Computed values

formula & symmetry & system & functional & result \\
\hline
Al$_4$ScLuS$_8$ & C2/m & lattice parameters set to LuScIn$_4$S$_8$ values & PBEsol & minimum optical phonon frequency ω$_{min}$ at the Γ point (imaginary modes negative) 67.32 cm^-1 \\
SnPbSeTe & Pmn21 & - & LDA & minimum optical phonon frequency ω$_{min}$ at the Γ point (imaginary modes negative) 22.52 cm^-1 \\
ordered SrZr$_{0.5}$Ti$_{0.5}$O$_3$ & C2/m & +1.6% (001) biaxial strain & PBEsol & minimum optical phonon frequency ω$_{min}$ at the Γ point (imaginary modes negative) 35.28 cm^-1; ε$_∞$ (isotropic average) 5.378; static refractive index n(0) averaged over directions 2.319 \\
ordered In$_{1.5}$Al$_{0.5}$AsBi & P3m1 & - & HSE06 & minimum optical phonon frequency ω$_{min}$ at the Γ point (imaginary modes negative) 20.17 cm^-1 \\